{"compound": "Sn2P2S6", "space_group": "R-3", "system": "119Sn Mössbauer spectrum", "method": "r2SCAN+rVV10", "isomeric shift of Sn referred to CaSnO3 or SnO2 [mm/s]": 4.02, "quadrupole splitting ΔE_Q of Sn [mm/s]": -0.02, "V_zz(Sn) [×10²¹ V/m²]": 0.23, "Sn-site field-gradient asymmetry parameter": 0.00}
{"compound": "Sr2SnVO6", "space_group": "#14", "system": "tin-119 Mössbauer spectra", "method": "r2SCAN meta-GGA", "isomeric shift of Sn referred to CaSnO3 or SnO2 [mm/s]": 0.05, "quadrupole splitting ΔE_Q of Sn [mm/s]": -0.68, "V_zz(Sn) [×10²¹ V/m²]": 8.11, "Sn-site field-gradient asymmetry parameter": 0.23}
{"compound": "Ca2Al2Sn2O9", "space_group": "#60", "system": "tin-119 Mössbauer spectra", "method": "r2SCAN meta-GGA", "isomeric shift of Sn referred to CaSnO3 or SnO2 [mm/s]": 0.14, "quadrupole splitting ΔE_Q of Sn [mm/s]": -0.77, "V_zz(Sn) [×10²¹ V/m²]": 8.31, "Sn-site field-gradient asymmetry parameter": 0.87}
{"compound": "Tl2CrSnF6", "space_group": "Pmmn", "system": "119Sn Mössbauer spectrum", "method": "r2SCAN meta-GGA", "isomeric shift of Sn referred to CaSnO3 or SnO2 [mm/s]": 3.35, "quadrupole splitting ΔE_Q of Sn [mm/s]": 1.43, "V_zz(Sn) [×10²¹ V/m²]": -15.3, "Sn-site field-gradient asymmetry parameter": 0.91}
{"compound": "CaCo4Sn4Ge2", "space_group": "I-42m", "system": "119Sn Mössbauer spectrum", "method": "r2SCAN meta-GGA", "isomeric shift of Sn referred to CaSnO3 or SnO2 [mm/s]": 1.96, "quadrupole splitting ΔE_Q of Sn [mm/s]": 2.11, "V_zz(Sn) [×10²¹ V/m²]": -25.3, "Sn-site field-gradient asymmetry parameter": 0.21}
{"compound": "Sr2Ag4Zn3Sn", "space_group": "#115", "system": "tin-119 Mössbauer spectra", "method": "r2SCAN meta-GGA", "isomeric shift of Sn referred to CaSnO3 or SnO2 [mm/s]": 1.97, "quadrupole splitting ΔE_Q of Sn [mm/s]": 0.94, "V_zz(Sn) [×10²¹ V/m²]": -11.4, "Sn-site field-gradient asymmetry parameter": 0.00}
{"compound": "Sm2SnS5", "space_group": "#55", "system": "tin-119 Mössbauer spectra", "method": "r2SCAN meta-GGA", "isomeric shift of Sn referred to CaSnO3 or SnO2 [mm/s]": 1.22, "quadrupole splitting ΔE_Q of Sn [mm/s]": -0.26, "V_zz(Sn) [×10²¹ V/m²]": 2.94, "Sn-site field-gradient asymmetry parameter": 0.69}
{"compound": "Hf6SnBi", "space_group": "#200", "system": "tin-119 Mössbauer spectra", "method": "r2SCAN meta-GGA", "isomeric shift of Sn referred to CaSnO3 or SnO2 [mm/s]": 1.42, "quadrupole splitting ΔE_Q of Sn [mm/s]": 0.00}
{"compound": "SrIr2Sn2", "space_group": "#139", "system": "tin-119 Mössbauer spectra", "method": "r2SCAN meta-GGA", "isomeric shift of Sn referred to CaSnO3 or SnO2 [mm/s]": 1.61, "quadrupole splitting ΔE_Q of Sn [mm/s]": -0.65, "V_zz(Sn) [×10²¹ V/m²]": 7.86, "Sn-site field-gradient asymmetry parameter": 0.00}
{"compound": "TaNb2Sn", "space_group": "P4/mmm", "system": "119Sn Mössbauer spectrum", "method": "r2SCAN meta-GGA", "isomeric shift of Sn referred to CaSnO3 or SnO2 [mm/s]": 1.50, "quadrupole splitting ΔE_Q of Sn [mm/s]": 0.23, "V_zz(Sn) [×10²¹ V/m²]": -2.80, "Sn-site field-gradient asymmetry parameter": 0.00}
{"compound": "InSnSe3", "space_group": "#2", "system": "tin-119 Mössbauer spectra", "method": "r2SCAN+rVV10", "isomeric shift of Sn referred to CaSnO3 or SnO2 [mm/s]": 2.41, "quadrupole splitting ΔE_Q of Sn [mm/s]": -0.51, "V_zz(Sn) [×10²¹ V/m²]": 5.74, "Sn-site field-gradient asymmetry parameter": 0.69}
{"compound": "La6PdSn2", "space_group": "#189", "system": "tin-119 Mössbauer spectra", "method": "r2SCAN meta-GGA", "isomeric shift of Sn referred to CaSnO3 or SnO2 [mm/s]": 1.88}
{"compound": "ZrSnSe3", "space_group": "#62", "system": "tin-119 Mössbauer spectra", "method": "r2SCAN+rVV10", "isomeric shift of Sn referred to CaSnO3 or SnO2 [mm/s]": 3.35, "quadrupole splitting ΔE_Q of Sn [mm/s]": 0.88, "V_zz(Sn) [×10²¹ V/m²]": -10.1, "Sn-site field-gradient asymmetry parameter": 0.58}
{"compound": "La5PdSn2", "space_group": "#55", "system": "tin-119 Mössbauer spectra", "method": "r2SCAN meta-GGA", "isomeric shift of Sn referred to CaSnO3 or SnO2 [mm/s]": 1.86, "quadrupole splitting ΔE_Q of Sn [mm/s]": 0.47, "V_zz(Sn) [×10²¹ V/m²]": -5.14, "Sn-site field-gradient asymmetry parameter": 0.82}
{"compound": "SrPd2SnSb", "space_group": "#129", "system": "tin-119 Mössbauer spectra", "method": "r2SCAN meta-GGA", "isomeric shift of Sn referred to CaSnO3 or SnO2 [mm/s]": 1.85, "quadrupole splitting ΔE_Q of Sn [mm/s]": 0.99, "V_zz(Sn) [×10²¹ V/m²]": -12.0, "Sn-site field-gradient asymmetry parameter": 0.00}
{"compound": "SrSnO2", "space_group": "#59", "system": "tin-119 Mössbauer spectra", "method": "r2SCAN+rVV10", "isomeric shift of Sn referred to CaSnO3 or SnO2 [mm/s]": 2.34, "quadrupole splitting ΔE_Q of Sn [mm/s]": -3.66, "V_zz(Sn) [×10²¹ V/m²]": 41.6, "Sn-site field-gradient asymmetry parameter": 0.62}